Formula  Space group  Method  Heat capacity per unit mass at constant volume and 298 K [kJ/(kg K)]
Sm2O3  C2/m, monoclinic  r2SCAN meta-GGA  0.298